Calculated properties

Calculations on the (100) surface of tetragonal intermetallic MgLaPt in No. 129 (4.2-Å-thick slab) with DFT (PBEsol) yield a density of states within about 0.2 eV of the Fermi level of 0.733 states/eV per atom. With MVS, we obtain for the (010) surface of monoclinic Hf3PTe3 in No. 11 (7.6-Å-thick slab) (remark: doubtful) a density of states within about 0.2 eV of the Fermi level of 0.400 states/eV per atom. Calculations on the (001) surface of tetragonal ScNbGe (scandium niobium germanide) in No. 139 (7.4-Å-thick slab) with DFT (PBEsol) yield a density of states within about 0.2 eV of the Fermi level of 0.641 states/eV per atom. With SCAN+rVV10, we obtain for the (101) surface of Sr3Ca4 in I4/mmm (9.0 Å film) a density of states within about 0.2 eV of the Fermi level of 1.411 states/eV per atom. With BEEF-vdW, we obtain for a (001) film of HfNb2Ge (about 8 Å thick (on the ordered crystal's own axes), with Ta for the outermost Nb) a density of states within about 0.2 eV of the Fermi level of 0.907 states/eV per atom. With r2SCAN meta-GGA, we obtain for a (101)-oriented slab of intermetallic LaPd4In2 (thickness: approx. 9 Å, indexing: ordered cell, substitution: Ga for outermost In) a density of states within about 0.2 eV of the Fermi level of 0.408 states/eV per atom. With r2SCAN meta-GGA, we obtain for the (001) surface of orthorhombic intermetallic NbNi2 in No. 63 (11.0-Å-thick slab) a density of states within about 0.2 eV of the Fermi level of 0.596 states/eV per atom. Calculations on a (001)-oriented slab of intermetallic Au3Ag6In2 (thickness: approx. 10 Å, indexing: ordered cell, substitution: Bi for outermost Ag) with r2SCAN meta-GGA (remark: doubtful) yield a density of states within about 0.2 eV of the Fermi level of 0.296 states/eV per atom.